We ran DFT (LDA) on hcp Co and found that its total magnetic moment per atom is 1.51 Bohr magnetons per atom. Measurements on it find a saturation moment per atom of 1.716 μB (saturation value at 0 K).
We ran DFT-HSE06 on LaCeO2Te [I4mm] and found that its total magnetic moment per atom is 0.20 Bohr magnetons per atom.
When the (110) surface plane of CoNiSi2 [Pmm2, orthorhombic] (slab thickness = 6.5 Å) is calculated with DFT-PBE, the total magnetic moment per atom is 0.00 Bohr magnetons per atom.
We ran DFT-PBEsol on the (010) surface plane of BaCuF4 [Cmc2_1, orthorhombic] (slab thickness = 14.3 Å) and found that its total magnetic moment per atom is 0.17 Bohr magnetons per atom.
When the (001) surface plane of Fe2Si [I4/mmm, tetragonal] (slab thickness = 13.2 Å) is calculated with DFT (LDA), the total magnetic moment per atom is 0.94 Bohr magnetons per atom.
We ran DFT-r2SCAN on LiCrSSe [R3m] and found that its total magnetic moment per atom is 0.75 Bohr magnetons per atom.
When TiGa3O6 [R3, rhombohedral] is calculated with optB88-vdW, the total magnetic moment per atom is 0.09 Bohr magnetons per atom.
When PdNi [R-3m] is calculated with DFT-PBEsol, the total magnetic moment per atom is 0.53 Bohr magnetons per atom.